Calculated properties

Task: estimate the TASK result for an O vacancy with 2 Y substituting for 2 adjacent Hf near the monoclinic HfO$_{2}$(001)/amorphous SiO$_{2}$ interface (0.2 Å from interface 1 in m-HfO$_{2}$) (remark: one site in one model; one charge is only metastable; the defect moves or rebonds away from this site; the same calculation in HSE06 missed its lab check).
Answer: CTL (+1/0) relative to the m-HfO$_{2}$ VBM -0.84 eV and CTL (0/-1) relative to the m-HfO$_{2}$ VBM 6.87 eV